Crystal & System & Functional & Remark & Hf 4f7/2 core-level shift with respect to the substrate line [eV] & Initial-state contribution to the Hf 4f7/2 core-level shift relative to the substrate peak [eV] & Final-state contribution to the Hf 4f7/2 core-level shift relative to the substrate peak [eV] \\
\hline
hydroxylated monoclinic HfO2(-111), with 2.3 terminal OH and 2.3 bridging OH per nm² & surface Hf atom (bonded to 6 O, and to O of the adsorbate; 1.8 Å below the adsorbate-free surface's top heavy atom) beside intact adsorbed H2O, coverage 0.76 per nm² & r2SCAN ΔSCF on r2SCAN+rVV10 geometries & its lab check passed, but had no case like this; less sure for a transition metal in a compound & 0.15 & 0.04 & 0.11 \\